Calculated properties

- Rb₂HfCl₂I₄ (C2/m): HSE06 theoretical band gap 3.37 eV
- TlCuHfSe₃ (Cmcm): HSE06 theoretical band gap 1.13 eV
- YAgOS (R3̄m): r2SCAN hole effective mass m_h* harmonically averaged over directions 1.428 m_e
- Zr₂WNi (P4/mmm): SevenNet-l3i5 (machine-learned potential) Voigt–Reuss–Hill shear modulus 25.89 GPa, VRH Young's modulus 73.71 GPa, elastic constant C11 200.4 GPa, elastic constant C12 126.4 GPa, elastic constant C13 149.9 GPa, elastic constant C33 194.5 GPa
- MgZn₂Se₃ (I4̄m2), biaxial ε_∥ = -1%, (001) plane: PBEsol E(ε) − E(0) 1.070 meV/atom, direction-averaged in-plane stress σ_ip (positive for tension) -0.680 GPa
- CrTaAs₂ (P3̄m1): LDA theoretical band gap 0.00 eV
- NbW₂S₄Te₂ (Cm), under 4.5 GPa: HSE06+D3(BJ) theoretical band gap 0.00 eV
- ZrHfS₃Te (P3m1), biaxial ε_∥ = -0.5%, (0001) plane: HSE06 theoretical band gap 0.00 eV